DFT results

formula, functional, remark, adsorption energy of the last-adsorbed oxygen atoms [eV], ⟨E_ads(O)⟩ [eV]
"oxygen on Pd(111), after 3 L of O2 at 350 K", BEEF-vdW (VASP), -, -1.22, -1.24
oxygen on Pt_ML/Ru(0001) exposed to 1000 L O₂ at 400 K, the mean of r²SCAN and BEEF-vdW, -, -0.37, -0.31
O/V(110) after exposure to 1000 L of O₂ at 250 K, the mean of r²SCAN and BEEF-vdW, a bulk oxide is more stable, -2.47, -4.30
"oxygen on a monolayer of Pt on Ir(111), after 3 L of O2 at 250 K", r²SCAN (VASP), -, -0.73, -0.66
O/Ti(0001) after exposure to 100 L of O₂ at 300 K, the mean of r²SCAN and BEEF-vdW, a bulk oxide is more stable, -4.48, -5.48
O/Mo(110) after exposure to 116 L of O₂ at 400 K, r²SCAN (VASP), -, -3.38, -4.06
O/Os(0001) after exposure to 3 L of O₂ at 200 K, BEEF-vdW (VASP), -, -1.65, -2.04
O/Co(0001) after exposure to 10 L of O₂ at 300 K, the mean of r²SCAN and BEEF-vdW, a bulk oxide is more stable, -2.20, -2.46
oxygen on Rh_ML/Ru(0001) exposed to 100 L O₂ at 300 K, r²SCAN (VASP), -, -1.77, -1.90
O/W(110) after exposure to 3 L of O₂ at 350 K, the mean of r²SCAN and BEEF-vdW, -, -4.08, -4.13
O/Ta(110) after exposure to 1.3 L of O₂ at 350 K, BEEF-vdW (VASP), -, -4.74, -4.78
"oxygen on a monolayer of Pd on Ru(0001), after 1 L of O2 at 700 K", the mean of r²SCAN and BEEF-vdW, -, -0.77, -0.76
O/Pt(111) after exposure to 3 L of O₂ at 350 K, the mean of r²SCAN and BEEF-vdW, a saddle wasn't confirmed, -1.08, -1.08
oxygen on Rh_ML/Ir(111) exposed to 100 L O₂ at 600 K, r²SCAN (VASP), -, -1.69, -1.87
O/Re(0001) after exposure to 3 L of O₂ at 200 K, the mean of r²SCAN and BEEF-vdW, a saddle wasn't confirmed, -3.14, -3.34
oxygen on Pd_ML/Au(111) exposed to 300 L O₂ at 600 K, the mean of r²SCAN and BEEF-vdW, -, -1.25, -1.28
O/Nb(110) after exposure to 100 L of O₂ at 350 K, PET-MAD (a learned potential), -, -4.93, -5.50
O on the Ru(0001) surface under +2% strain following a 30 L O₂ exposure at 200 K, the mean of r²SCAN and BEEF-vdW, -, -1.63, -2.38
"oxygen on Rh(111), after 4.9 L of O2 at 450 K", BEEF-vdW (VASP), -, -1.69, -1.70
"oxygen on a monolayer of Ru on Re(0001), after 300 L of O2 at 600 K", the mean of r²SCAN and BEEF-vdW, a saddle wasn't confirmed, -1.99, -2.53
"oxygen on Ni(111), after 30 L of O2 at 250 K", the mean of r²SCAN and BEEF-vdW, a bulk oxide is more stable, -1.17, -2.00
"oxygen on a monolayer of Pd on Pt(111), after 100 L of O2 at 300 K", r²SCAN (VASP), -, -1.45, -1.46
O/Zr(0001) after exposure to 30 L of O₂ at 400 K, r²SCAN (VASP), -, -6.12, -6.22